[r²SCAN] a-In–Ga–Zn–O with cation ratio In:Ga:Zn = 3:1:2, 12 Ga atoms, quenched structure 7, no defects (remark: not checked against measurements; a learned potential made the glass): standard deviation of the initial-state Ga 1s core-level shift across atoms = 0.13 eV, minimum initial-state Ga 1s binding energy shift relative to the mean = -0.20 eV, initial-state E_B,max − ⟨E_B⟩ for the Ga 1s level of these atoms = 0.31 eV
[r²SCAN] a-In–Ga–Zn–O with cation ratio In:Ga:Zn = 1:3:2, 36 Ga atoms, quenched structure 1, no defects (remark: not checked against measurements; a learned potential made the glass): standard deviation of the initial-state Ga 1s core-level shift across atoms = 0.23 eV, minimum initial-state Ga 1s binding energy shift relative to the mean = -0.51 eV, initial-state E_B,max − ⟨E_B⟩ for the Ga 1s level of these atoms = 0.39 eV
[r²SCAN] a-InGaZnO4 (cooling rate 3 K/ps), 24 Ga atoms, quenched structure 7, no defects (remark: not checked against measurements; a learned potential made the glass): standard deviation of the initial-state Ga 1s core-level shift across atoms = 0.30 eV, minimum initial-state Ga 1s binding energy shift relative to the mean = -0.51 eV, initial-state E_B,max − ⟨E_B⟩ for the Ga 1s level of these atoms = 0.65 eV
[r²SCAN] amorphous In-Ga-Zn oxide (In:Ga:Zn = 1:1:2), 18 Ga atoms, defect-free, quenched sample 2 (remark: not checked against measurements; a learned potential made the glass): standard deviation of the initial-state Ga 1s core-level shift across atoms = 0.28 eV, minimum initial-state Ga 1s binding energy shift relative to the mean = -0.75 eV, initial-state E_B,max − ⟨E_B⟩ for the Ga 1s level of these atoms = 0.52 eV